Simulation summary

We ran PBEsol on r2SCAN+rVV10 geometries on a freestanding (001)-oriented ZrO2 thin film 6 cation layers thick, cut from the ferroelectric orthorhombic Pca2_1 phase (polar axis c, 1×2 cell, with 2 × (OH⁻ added on the positive face and H⁺ added on the negative face), doped with 1 N for O and 1 F for O per 53 Å² cell, dopants in the outermost cation layer at the polarization's negative face) (remark: the same calculation in r2SCAN+rVV10 missed its lab check) and found that its segregation energy (mid-slab reference, negative values favourable) is -1.474 eV per N.
We ran RPBE on r2SCAN geometries on iridium diffusion via vacancies in ScAl (space group Pm-3m) (Sc-substitutional, in a pair with V_Sc, rich limits at Δμi = 0 or zero vacancy formation energy, whichever is reached first, without other compounds) (remark: the same calculation in r2SCAN missed its lab check; may not be converged with the cell's size; diffusion in real samples may be far faster) and found that its diffusion activation energy at the equilibrium vacancy concentration under Sc-rich conditions is 2.06 eV and its diffusion activation energy at the equilibrium vacancy concentration under Al-rich conditions is 1.19 eV.
When an O atom (bonded to 1 In and 2 Ga; to 1 In, 1 Ga and 1 Zn without the defect; 1.63 Å from the defect) at an O vacancy (charge +2; the missing O was bonded to 2 Ga and 1 Zn; nearest metals Ga at 1.8 Å, Zn at 1.9 Å, Ga at 2.7 Å, In at 3.1 Å and Zn at 3.1 Å) in amorphous In-Ga-Zn-O (In:Ga:Zn = 1:3:6) is calculated with HSE06 on r2SCAN geometries (remark: such values missed their lab check; a learned potential made the glass), the ¹⁷O QCC (C_Q) is 5.64 MHz.
When a surface Hf atom (bonded to 6 O, and to F of the adsorbate; 1.8 Å below the adsorbate-free surface's top heavy atom) beside intact adsorbed CH3F on hydroxylated monoclinic HfO2(-111), with 2.3 terminal OH and 2.3 bridging OH per nm² (coverage 0.76 per nm²) is calculated with r2SCAN ΔSCF on r2SCAN+rVV10 geometries (remark: its lab check passed, but had no case like this; its calibration, in a metal, may not carry over; less sure for a transition metal in a compound), the Hf 4f7/2 BE (vs. E_vac of the adsorbate-free surface, one-point calibration to experiment) is 21.59 eV.
When a Si atom (bonded to 4 O at 1.58 to 1.66 Å; 4.4 Å from the defect's centre; 2.4 Å into the amorphous SiO2 from the interface at the N face (000-1) of GaN) at interstitial H (charge -1; 4.0 Å into the amorphous SiO2 from the interface at the N face (000-1) of GaN) in a stack of SiO2 on the polar faces of GaN is calculated with PBEsol ΔSCF on HSE06 geometries (remark: atoms' shifts narrowly missed their lab check; one small model of the interface; atoms move off their sites; the frozen core made Si's shifts 12% too large in test molecules; not converged with the cell's size), the Si 2p initial-state shift referenced to the same atom without the defect is -0.40 eV.
When a Ga atom (bonded to 4 O; 2.71 Å from the defect) at an O vacancy (charge +2; the missing O was bonded to 2 In and 2 Zn; nearest metals Zn at 2.2 Å, Zn at 2.2 Å, Ga at 2.7 Å, In at 2.8 Å and In at 2.9 Å) in amorphous In-Ga-Zn-O (In:Ga:Zn = 1:1:4) is calculated with HSE06 on r2SCAN geometries (remark: such values missed their lab check; a learned potential made the glass), the ⁷¹Ga quadrupolar coupling constant C_Q is 14.4 MHz.
When an O atom (bonded to 2 Ga and 1 Zn; 1.87 Å from the defect) at interstitial H (charge +1; as a hydroxyl; nearest metals Zn at 2.3 Å, Zn at 2.4 Å, Ga at 2.6 Å, Zn at 2.7 Å and Zn at 3.1 Å) in amorphous GaZnO_x (Ga/Zn = 1/2) is calculated with HSE06 on r2SCAN geometries (remark: such values missed their lab check; a learned potential made the glass; includes a lasting rearrangement of the glass), the ¹⁷O QCC (C_Q) is 4.65 MHz.
When the aqueous oxidation of the Si-C bond of Si(OH)F2-CH3 (a cluster model of a low-k organosilicate) by H2O2 (3 further explicit waters, etchant at 1 mol/L, multistep oxidation) is calculated with PBE0-D3(BJ)/SMD//B3LYP-D4 (remark: this method missed its lab check), the G_rel of the reactant complex (RC) at 25 °C, with the infinitely separated reactants set to zero is 19.8 kJ/mol, the ΔG(INT) vs. separated reactants (adduct, 25 °C) is 58.9 kJ/mol, the Gibbs energy of the second transition state relative to the separated reactants, C–O forms, Si–C breaks, O–O breaks and H transfer, 25 °C is 129.1 kJ/mol and the G(product complex) − G(separated reactants) at 25 °C is -311.9 kJ/mol.
We ran BEEF-vdW on rev-vdW-DF2 geometries on an ordered monolayer of the carboxylic acid C13H10O2 (R-COOH → RCOO* + H*, R = biphenyl-4-yl, H* on a surface anion) on bare AlN(10-10) (remark: not checked against measurements; a small difference, which magnifies errors) and found that its differential reaction energy per molecule from 2.59 to 3.24 molecules/nm² (negative = favorable) is -5.5 eV and its differential reaction energy per molecule from 3.24 to 4.32 molecules/nm² (negative = favorable) is -2.7 eV.
When an ordered monolayer of the thiol C4H10S (R-SH → RS* + ½ H2, R = butyl) on bare NiAl(110) (4.33 molecules per nm², 1 per cell) is calculated with r2SCAN+rVV10 on rev-vdW-DF2 geometries (remark: not checked against measurements), the per-molecule reaction energy ΔEr (from the uncoated surface and gaseous reactant, ΔEr < 0 favorable) is -1.50 eV and the work function of the bare surface is 4.90 eV.
We ran r2SCAN+rVV10 on a shorted capacitor of polar (Pca21) ZrO2 (001) between Mo(110) electrodes (8 cation planes thick, bcc Mo strained to fit the film, abrupt single-domain model, polarization counted from cubic fluorite, with 1 O added for each outermost cation at its top interface, polarized away from the top interface, at the interface that the polarization points toward) (remark: not checked against measurements; the film reconstructed here) and found that its interfacial separation (outermost film cations to first electrode plane) is 2.56 angstrom, its electrode rumpling (first atomic layer) is 0.39 angstrom, its areal charge density σ of the nearer electrode half from Bader analysis is 0.54 e/nm², its average atoms-in-molecules (AIM) charge q(O) of the film's outermost oxygen is -1.26 e and its largest outward offset of the film's O from its terminal cation layer is 1.27 angstrom.
We ran r2SCAN+rVV10 on the band of the antisymmetric C-H stretch of CH3 bonded to Al and Ir (the higher in wavenumber of 2 such; one mode per cell) at the reacting site before the step Cl* + AlMe2* → AlMe2Cl (earlier: AlMe2Cl monomer dissociates at its bond to Cl) on bare Ir(111) surface (in-plane cell area of 1.0 nm²) (remark: such values missed their lab check in r2SCAN+rVV10) and found that its harm. freq. is 3068 cm-1, its Morse-corrected vibrational frequency is 2935 cm-1 and its harmonic vibrational frequency upon H-to-D isotopic substitution is 2264 cm-1.
When a surface Zn atom (bonded to 3 S, and to Cl of the adsorbate; 0.3 Å below the adsorbate-free surface's top heavy atom) beside intact adsorbed HfCl4 on bare zinc-blende ZnS(110) (adsorption density 0.82 nm⁻²) is calculated with r2SCAN+rVV10, the length of the shortest zinc–sulfur bond is 2.28 angstrom, the maximum Zn–S bond length is 2.32 angstrom and the Zn–Cl(ads) bond length is 2.46 angstrom.
When the gas-phase Ti(C2H5)Cl3···Zn(C2H5)2 adduct formed prior to ligand exchange to Ti(C2H5)2Cl2 and Zn(C2H5)Cl (total electron spin 0) is calculated with r2SCAN-D4//ωB97X-D3(BJ) (remark: not checked against measurements), the H_rel (298 K, separated reactants as zero) is -4.3 kJ/mol.
We ran PBEsol on Zr migration by the interstitial mechanism in cubic Sc2O3 (space group Ia-3) (path: the lowest for long-range travel, charge +4) (remark: not checked against measurements) and found that its lowest principal component of the activation elastic dipole tensor, transition state minus the orientation average of the ground state (positive if the crystal expands) is 4.1 eV, its intermediate principal value of the saddle-point elastic dipole tensor relative to the orientation-averaged ground state (positive = expansive) is 10.3 eV and its ΔP_max, largest principal elastic dipole of the transition state after subtracting the orientation-averaged ground-state dipole (positive for dilatation of the crystal) is 12.7 eV.
When one adsorbed antimony atom on a dimerized Si(100)-(2×1) surface whose dimer atoms each carry a single hydrogen atom is calculated with transition-state theory on HSE06//r2SCAN+rVV10 with r2SCAN+rVV10's prefactor (remark: the same calculation in r2SCAN+rVV10 missed its lab check on barriers), the single-path hopping rate in the second most favorable direction at 25 °C is 3.4e-22 s⁻¹, the single-path hopping rate in the second most favorable direction at 100 °C is 2.4e-15 s⁻¹, the single-path hopping rate in the second most favorable direction at 250 °C is 1.5e-07 s⁻¹ and the single-path hopping rate in the second most favorable direction at 400 °C is 0.0032 s⁻¹.
We ran r2SCAN + Kubo-Greenwood on PBEsol geometries on randomly placed P atoms on Al sites in RuAl (space group Pm-3m) (2.8 per 100 lattice sites, or 6% of the Al sites, atoms at rest, averaged over directions) and found that its ρ_res is 5.1 μΩ cm and its residual resistivity per unit defect concentration is 1.8 μΩ cm per % of sites.
We ran r2SCAN on a lanthanum–yttrium defect pair (La_Zr–Y_Hf) in ordered Hf0.5Zr0.5O2 (space group Pc) (polar orthorhombic phase, alternating Hf/Zr (001) layers, charge state 0) and found that its Q_O (Bader, single atom at r = 1.3 Å from the defect centre) is -1.33 e, its Q_O (Bader, single atom at r = 1.6 Å from the defect centre) is -1.35 e, its Q_O (Bader, single atom at r = 2.6 Å from the defect centre) is -1.30 e, its Q_O (Bader, single atom at r = 2.8 Å from the defect centre) is -1.35 e, its Q_O (Bader, single atom at r = 2.9 Å from the defect centre) is -1.33 e and its Q_O (Bader, single atom at r = 3.0 Å from the defect centre) is -1.37 e.
When one He atom in a-GeSe2 (most stable site in a single supercell, center 3.69 Å from the nearest unperturbed host atom, shortest guest–host distance d(He–Se) = 3.70 Å) is calculated with rev-vdW-DF2 on r2SCAN+rVV10 geometries (remark: not checked against measurements; a learned potential made the glass), the insertion energy (from the gas phase, negative when bound) is -0.05 eV.
When the gas-phase ion-pair formation e⁻ + Co(MeCp)(C4H6) → Co(C4H6)⁺ + MeCp⁻ + e⁻ (ligand: butadiene) is calculated with ωB97M-V//ωB97X-D3(BJ) (remark: not checked against measurements), the thermochemical threshold Eth(0 K) is 8.36 eV.
When Mn segregant at the O-terminated Rh(111)/SiO2(0001) coincidence interface (SiO2 as α-quartz) (Γ = 1/0.81 atoms/nm², 13:4 interface supercell, twisted by 13.9°, SiO2 lattice strained -1.5% and -1.5%) is calculated with r2SCAN (remark: this method missed its lab check; an idealized interface, with no sites tried inside the SiO2; the host has moments that may be an artifact; the fracture surfaces are metastable; the bare oxygen-rich face may have a lower form), the solute-induced change in the work of separation per solute atom in the Rice-Wang model, solute on the Rh side after fracture (negative = embrittling) is 0.81 eV and the change in work of separation per unit area (solute on the Rh fracture surface) is 0.16 J/m^2.
We ran r2SCAN-D4//ωB97X-D3(BJ) on gaseous NiCl2(tmeda) (name: dichloro(tetramethylethylenediamine)nickel) (remark: not checked against measurements) and found that its IP_vert is 7.91 eV, its vertical electron affinity EA_v is 0.55 eV, its AEA (anion rearranges) is 0.85 eV and its VDE (rearranged anion) is 2.00 eV.
When an In atom (bonded to 6 O; to 5 O without the defect; 2.88 Å from the defect) at an O vacancy (charge +2; the missing O was bonded to 4 Zn; nearest metals Zn at 2.2 Å, Zn at 2.2 Å, Zn at 2.3 Å, Zn at 2.6 Å and In at 2.9 Å) in amorphous InZnO_x (In/Zn = 1/5) is calculated with HSE06 on r2SCAN geometries (remark: such values missed their lab check, which had only other elements; a learned potential made the glass), the ¹¹⁵In NMR quadrupolar coupling parameter C_Q is -290 MHz.
When Li on Ta's site in Ta3N5 (space group Cmcm) (on the 4c site with 6 N neighbours at a mean 2.08 Å) is calculated with r2SCAN with HSE06 band edges (remark: a charge may not be stable), the zero-phonon line for electron capture in charge state +2 is 1.21 eV, the structural relaxation energy after a defect of charge +2 captures an electron is 0.78 eV and the classical CC-diagram barrier to nonradiative electron trapping by a defect of charge +2 is 0.06 eV.
When gaseous SiH(OH) (name: hydrido(hydroxo)silicon) is calculated with G0W0@ωB97X-D3(BJ)//ωB97X-D3(BJ), the vertical ionization energy from occupied level 1 (counted from the HOMO, degenerate levels as one) is 9.2 eV, the vertical ionization energy from occupied level 2 (counted from the HOMO, degenerate levels as one) is 13.2 eV, the vertical ionization energy from occupied level 3 (counted from the HOMO, degenerate levels as one) is 13.8 eV, the vertical ionization energy from occupied level 4 (counted from the HOMO, degenerate levels as one) is 15.1 eV and the vertical ionization energy from occupied level 5 (counted from the HOMO, degenerate levels as one) is 19.0 eV.
We ran rev-vdW-DF2 on the reaction Ru(CH2CHCH2)2(cod)* → Ru(CH2CHCH2)(CH2CCH2)(cod)* + H* on Ru(0001) precovered with 7.5 NH per nm² (1.59 nm² cell, cod: 1,5-cyclooctadiene) (remark: this method missed its lab check on clean surfaces' barriers; the layer has a lower arrangement that the search missed) and found that its activation energy from the adsorbed reactant is 0.62 eV.
We ran HSE06 on r2SCAN geometries on the O atom (of those within 4 Å) whose 1s level changes most at an O vacancy holding one H (charge +1) in amorphous In2O3 (remark: such values missed their lab check; a learned potential made the glass; some sites include a lasting rearrangement of the glass) and found that its mean absolute nuclear quadrupole coupling constant C_Q of oxygen-17 across 21 sites is 3.69 MHz, its lower end of the range of ¹⁷O C_Q magnitudes across 21 sites is 1.22 MHz, its upper end of the range of ¹⁷O C_Q magnitudes across 21 sites is 6.27 MHz, its 1σ variation over 21 sites in the unsigned ¹⁷O NMR quadrupolar coupling C_Q is 1.66 MHz, its mean magnitude of the nuclear quadrupole coupling constant C_Q of ¹⁷O over the 10 sites bonded to 3 In is 5.24 MHz and its mean magnitude of the nuclear quadrupole coupling constant C_Q of ¹⁷O over the 11 sites bonded to 4 In is 2.28 MHz.
We ran r2SCAN+rVV10//rev-vdW-DF2 on the reaction MoH2(EtCp)2* → MoH2(EtCp)* + (EtCp)* on Mo(110) precovered with 9.1 CO per nm² (in-plane cell area 1.75 nm²) (remark: the same calculation in rev-vdW-DF2 missed its lab check on clean surfaces' barriers; the barrier may be far too high, as the path may not begin at the reactant's lowest pose; the barrier may be far too high, as the top wasn't joined to the reactant; no saddle, as the path falls straight to the products) and found that its energy of the highest point on the proposed path relative to the gas-phase reactant is -2.60 eV.
We ran r2SCAN+rVV10 on Rh/W(100) (single adatom) (remark: the slab's magnetism may be an artefact) and found that its dTS(ad–W), shortest, lowest-barrier hop is 2.39 angstrom, its transition-state height above the clean surface's topmost atom, for the lowest-barrier hop is 1.90 angstrom, its net Bader charge at the saddle point of the lowest-energy hopping path is -0.63 e and its abs(μ_spin) on the adatom (Hirshfeld, easiest-hop saddle) is 0.00 Bohr magnetons.
We ran HSE06 (relaxed in HSE06) on fluorine substituting for oxygen in amorphous indium gallium oxide with In:Ga = 1:1 (site: O, original coordination: 2 Ga (1.88, 1.90 Å) + 1 In (2.18 Å), Fermi level: CBM, reference states: ½F2 and ½O2) (remark: a learned potential made the glass; not checked against measurements; one site in one model; a lower form exists; may include the glass's own relaxation; it settled at another place or with other bonds) and found that its defect formation energy, q = +1 is -0.83 eV.
We ran DD-r2SCAN on a silver atom occupying a silicon lattice site in alpha-quartz silica (total magnetic moment 1 μB for q = -2 and 0 μB for q = -3, metastable configuration at q = -3) (remark: an unsure charge correction) and found that its ΔQ in the one-dimensional configuration coordinate diagram (-2/-3) is 7.90 amu^½ Å and its maximum displacement of any atom between the q = -2 and q = -3 geometries is 0.78 angstrom.
When B on Ga's site next to interstitial N in wurtzite GaN (space group P63mc) (charge -1, Cs symmetry, local vibrational mode: the 10th highest of 10, in a phonon gap) is calculated with r2SCAN (remark: its lab check passed, but had no case like this), the harmonic vibrational frequency shift on substituting ¹⁰B for the defect's ¹¹B is 1.0 cm-1 and the harmonic ¹⁴N → ¹⁵N isotope shift for the defect N atom is -1.8 cm-1.